DFT results

1. tetragonal rutile tin dioxide, In-Ga pair (In_Sn–Ga_Sn), charge -1, spin 1/2, about Cs symmetry, nucleus: Sn with 6 O at 2.04 to 2.07 Å, 4.78 Å from the atom with the most spin: r2SCAN on HSE06 geometries (remark: the isotropic part lacks core polarization) isotropic ¹¹⁹Sn hyperfine coupling constant A_iso 19.8 MHz, A_dip(¹¹⁹Sn) (A∥ = A_iso + 2A_dip) 0.46 MHz
2. c-indium oxide, Sn-N pair (Sn_In–N_O), charge +1, spin 1/2, on the In site with 6 O at a mean 2.18 Å, about C1 symmetry, nucleus: Sn with 5 O at 2.07 to 2.11 Å and 1 N at 2.12 Å, part of the defect, 2.12 Å from the atom with the most spin: hybrid DFT (HSE06) (remark: the isotropic part lacks core polarization) isotropic ¹¹⁹Sn hyperfine coupling constant A_iso 348 MHz, A_dip(¹¹⁹Sn) (A∥ = A_iso + 2A_dip) 8.15 MHz